Compound	System	Functional	Minimum F–Ru separation [Å]	Bader partial charge on the F solute [e]	Additional expansion perpendicular to the boundary plane vs. the clean boundary [Å]
F solute at the (10-13)[1-210] STGB in hcp Ru	substitutional solute on the Ru site, 1.5 atoms nm⁻²	r²SCAN	2.07	-0.70	-0.02